Computed values

DFT-HSE06 predicts that ordered KBr0.75Cl0.25 in Imm2 (remark: doubtful: it includes the strain energy of another functional's geometry) has an energy of mixing from KCl and KBr in the P63/mmc structure of 3.670 meV/atom.